First-principles data

CuCdO2 [Pmma, orthorhombic] by r²SCAN linear response -> magnon bandwidth from linear-response theory 360 meV, Curie-Weiss temperature from linear response -281 K, spin-wave speed c from linear-response exchange parameters 209.5 km/s
KNb3O4N2 [Amm2, orthorhombic] by r²SCAN+rVV10 -> theoretical direct gap E_g^dir 0.21 eV
FeO [C2/c, monoclinic] by r²SCAN+U -> ρ_calc 5.67 g cm⁻³; vs measured: FeO (wüstite, Fm-3m): density = 5.7 g/cm³
Sr2CuNiO4 [I4/mmm, tetragonal] by r²SCAN+U -> net magnetic moment μ 0.12 μB per atom
MgAl2TiO6 [R3] by r2SCAN -> ρ_calc 3.97 g cm⁻³, formation energy ΔE_cp relative to the most competing phases 43 meV per atom, atomization energy per atom 6.30 eV atom⁻¹
LaLuS3 [Cmcm, orthorhombic] by PBE -> net magnetic moment μ 0.00 μB per atom
CsHfF5 [C2/m, monoclinic] by r2SCAN -> formation enthalpy -3.79 eV atom⁻¹
Nb3GeN [Cmcm] by r2SCAN -> modulus of rigidity (G) 101 GPa, elastic modulus 264 GPa
beta-PbF2 by HSE06 -> theoretical direct gap E_g^dir 5.85 eV; vs measured: band gap = 5.0 eV (cubic)
WMo2BC [Cmcm, orthorhombic], ion: B, by: vacancy by the learned potential PET-MAD (on structures that it relaxed and DFT didn't) -> B vacancy migration barrier from a machine-learned potential 3.79 eV, ML-potential V_B diffusion barrier E_mig for transport in all three directions 4.91 eV
Na2NiFe2O5 [C2/m] by r²SCAN+U -> formation enthalpy -1.64 eV atom⁻¹
Bi2ThO3F4 [P63/mmc, hexagonal] by r2SCAN -> net magnetic moment μ 0.00 μB per atom
NaNbWO6 [R3, rhombohedral] by r2SCAN -> atomic volume 14.3 Å³/atom
CdNi2O3 [P21/m] by r²SCAN+U -> ρ_calc 7.40 g cm⁻³, formation energy ΔE_cp relative to the most competing phases 69 meV per atom
Li2TiGeO5 [P4/nmm, tetragonal] by HSE06 -> theoretical direct gap E_g^dir 5.90 eV, ρ_calc 3.68 g cm⁻³, formation energy ΔE_cp relative to the most competing phases -1 meV per atom
KMn2SbSe [I4mm, tetragonal] by r²SCAN+rVV10 -> highest magnetic moment on any atom 4.05 Bohr magnetons, μ_0M_s 0.00 T, energy advantage of parallel spin alignment over the best alternative arrangement -390 meV per magnetic atom
Rb4Mn3F12 [I41/amd] by r²SCAN+U -> atomic volume 16.0 Å³/atom
(H3O)Li2(HSO4)(SO4)·H2O [P1, triclinic] by r2SCAN -> formation enthalpy -1.45 eV atom⁻¹
Cs4Rb2Br3Cl3 [I4/mmm, tetragonal] by r²SCAN+rVV10 -> atomic volume 34.9 Å³/atom
Cs3As11 [C2] by r²SCAN+rVV10 -> theoretical bandgap energy 1.38 eV
RbKV2H6 [P-6m2] by r²SCANh -> formation enthalpy -0.45 eV atom⁻¹
Tc2CoBe3 [P63/mmc, hexagonal] by r2SCAN -> ρ_calc 7.80 g cm⁻³, formation energy ΔE_cp relative to the most competing phases -9 meV per atom, atomization energy per atom 5.11 eV atom⁻¹, N(E_F) 0.48 per eV per atom
Ca6IrHg3 [Immm] by r2SCAN -> net magnetic moment μ 0.00 μB per atom
Lu2YPt2 [Pnma, orthorhombic] by r2SCAN -> formation enthalpy -1.14 eV atom⁻¹